1. Sr$_{2}$MgBiO$_{6}$ (space group Fm$\bar{3}$m, cubic): DFT (PBE) bulk modulus 104 GPa
2. IrPtO$_{4}$ (space group Cmmm, orthorhombic): SevenNet-0 (machine-learned potential) bulk modulus 232 GPa
3. Hf$_{2}$Nb$_{2}$C$_{3}$N (space group R3m, rhombohedral): PET-MAD-S 1.6 (machine-learned potential) bulk modulus 249 GPa
4. PdNi$_{3}$ (space group Cmmm, orthorhombic): EAM (force field) bulk modulus 156 GPa
5. SrCdO2 (space group #123), lattice fixed to that of SrFeO2: CHGNet 0.3.0 (machine-learned potential) bulk modulus 147 GPa
6. VMnNi$_{6}$ (space group Pmm2, orthorhombic): SevenNet-0 (machine-learned potential) bulk modulus 186 GPa
7. NaYOS (space group Pmm2, orthorhombic): DFT (PBEsol) bulk modulus 33 GPa
8. YPbPS (space group P4/mmm, tetragonal): MACE-MPA-0 (machine-learned potential) bulk modulus 68 GPa